{"formula": "Si", "sg": "Fd-3m", "case": "in shear on (110) along [1-10], other stresses relaxed", "xc": "r2SCAN meta-GGA", "bond length d of the most stretched Si–Si pair at a shear strain of 17.5% [Å]": 2.367, "bond length d of the most stretched Si–Si pair at a shear strain of 21% [Å]": 2.371, "bond length d of the most stretched Si–Si pair at a shear strain of 24.5% [Å]": 2.375, "bond length d of the most stretched Si–Si pair at a shear strain of 28% [Å]": 2.378, "bond length d of the most stretched Si–Si pair at a shear strain of 31.5% [Å]": 2.382, "bond length d of the most stretched Si–Si pair at a shear strain of 35% [Å]": 2.386}